Task: estimate the transition-state theory on optB88-vdW//r²SCAN+rVV10 (no better than guessing on published processes) result for the initial uptake of isopropoxodimethylaluminium with no inhibitor on clean ruthenium (0001) versus OH-terminated amorphous Al2O3 (7.2 OH/nm²) (precursor at 10 Pa) (remark: r2SCAN+rVV10 missed its lab check on sticking probabilities; first steps on ideal surfaces, not a film's selectivity; one patch of a glass that a learned potential made; the slab has a lower form; this approach missed its lab check on selectivity; uptake on Al2O3 may be too high; uptake on Ru(0001) may be too high).
Answer: log10 of the uptake rate on Ru(0001) over that on Al2O3 (150 °C) 0.0, log10 of the uptake rate on Ru(0001) over that on Al2O3 (250 °C) 0.0 and log10 of the uptake rate on Ru(0001) over that on Al2O3 (350 °C) 0.0